First-principles data

Si2CN4 [Aea2], -2.4% uniaxial deformation along [100]
functional: GFN1-xTB (tight binding)
E(ε) − E(0): 3.116 meV/atom
applied uniaxial stress (σ > 0 for tension): -2.866 GPa

silver diphosphide (AgP2) [P2_1/c], under biaxial strain of -1% in the (100) plane
functional: r²SCAN
E(ε) − E(0): 1.646 meV/atom
average in-plane stress (tensile positive): -1.409 GPa

LaCu2BiO2Se2 [P4mm], under biaxial strain of +1.5% in the (100) plane
functional: MACE-MPA-0 (machine-learned potential)
E(ε) − E(0): 3.027 meV/atom
average in-plane stress (tensile positive): 1.736 GPa

Be2Hg4TeSe5 [Cm], -4.5% biaxial (001) strain at constant perpendicular cell length
functional: PET-OMAD-S+D3(BJ) (machine-learned potential)
E(ε) − E(0): 45.89 meV/atom
average in-plane stress (tensile positive): -7.440 GPa

LaPtSbO6 [P312], under biaxial strain of +0.8% in the (0001) plane
functional: r²SCAN
E(ε) − E(0): 1.445 meV/atom
average in-plane stress (tensile positive): 2.065 GPa

C [R-3m], +3.6% uniaxial strain along [0001], other dimensions held
functional: GFN1-xTB (tight binding)
E(ε) − E(0): 0.803 meV/atom
applied uniaxial stress (σ > 0 for tension): 0.762 GPa

Al3NPAs [P3m1], under biaxial strain of +1% in the (11-20) plane
functional: TM
E(ε) − E(0): 1.853 meV/atom
average in-plane stress (tensile positive): 1.793 GPa

ordered Sc0.5Al0.5N [Pmmn], +1.5% uniaxial deformation along [100]
functional: SevenNet-l3i5 (machine-learned potential)
E(ε) − E(0): 2.556 meV/atom
applied uniaxial stress (σ > 0 for tension): 5.369 GPa

AlB2-type ZrB2 [P6/mmm], +1% biaxial strain in the (10-10) plane
functional: MACE-MPA-0 (machine-learned potential)
E(ε) − E(0): 3.867 meV/atom
average in-plane stress (tensile positive): 5.906 GPa

Ga5N3As2 [R3m], under biaxial strain of +2% in the (10-10) plane
functional: GGA-PBEsol
E(ε) − E(0): 8.692 meV/atom
average in-plane stress (tensile positive): 4.418 GPa

zirconium dialuminide (ZrAl2) [P6/mmm], -4.5% uniaxial deformation along [1-100]
functional: GGA-PBEsol
remark: doubtful
E(ε) − E(0): 22.93 meV/atom

B6P2AsSb3 [P3m1], under biaxial strain of -1.6% in the (10-10) plane
functional: r²SCAN
E(ε) − E(0): 8.338 meV/atom
average in-plane stress (tensile positive): -5.608 GPa

Pd2Ni [I4/mmm], +1% uniaxial deformation along [001]
functional: EAM (force field)
E(ε) − E(0): 0.307 meV/atom
applied uniaxial stress (σ > 0 for tension): 0.721 GPa

CaF2 [Fm-3m], +1.5% uniaxial strain along [110]
functional: GGA-PBEsol
E(ε) − E(0): 0.886 meV/atom
applied uniaxial stress (σ > 0 for tension): 1.422 GPa

Sb2Se2Te [R3m], -3% uniaxial deformation along [0001], cell otherwise fixed
functional: r²SCAN+D3(BJ)
E(ε) − E(0): 3.554 meV/atom
applied uniaxial stress (σ > 0 for tension): -1.410 GPa

ordered AlP0.5As0.5 [P-4m2], under biaxial strain of -1% in the (110) plane
functional: GFN1-xTB (tight binding)
E(ε) − E(0): 1.242 meV/atom
average in-plane stress (tensile positive): -0.941 GPa